Within the study of adsorption in the RPA (on RPBE's orbitals and r2SCAN's structures), a (01-12)-oriented surface of icosahedral boron arsenide (B6As) (sites: 1) is found to have an adsorption energy of O in the RPA of 0.45 eV, an adsorption energy of S in the RPA of -1.51 eV and an adsorption energy of O less that of S in the RPA of 1.96 eV.